| Compound | Case | Theory | Remark | Electric quadrupole coupling constant C_Q of the O-17 nucleus [MHz] |
|---|---|---|---|---|
| amorphous InGaZnO4 (cooled at 270 K/ps) | O atom (bonded to 1 In and 3 Zn at 1.94 to 2.16 Å), defect-free, quenched sample 8 | HSE06 on r²SCAN geometries | such values missed their lab check; a learned potential made the glass | 3.41 |